DFT results

At the GGA-PBEsol level, a single Cu adatom atop a coherently strained Rh monolayer on Cu(111) (remark: the added element's arrangement is assumed) shows a nearest-neighbour distance to Rh at the saddle point for the most facile hop of 2.40 Å, a h_TS of the easiest hop (zero at the clean surface's outermost atom) of 1.96 Å, a Bader charge at the saddle point of the lowest-barrier hop of 0.26 e and a magnitude of the adatom's Hirshfeld spin moment at the transition state of the lowest-barrier hop of 0.00 μ_B.